Simulation summary

According to r²SCAN + T-matrix and Boltzmann transport, interstitial As in zinc-blende BP [F-43m] (charge -1, no free-carrier scattering) (remark: this method missed its lab check on dopants that give free carriers) has a threshold defect concentration (lowering the lattice thermal conductivity at 300 K by 10%) of 9.2e+17 cm⁻³ and a threshold defect concentration (lowering the lattice thermal conductivity at 300 K by 50%) of 2e+19 cm⁻³.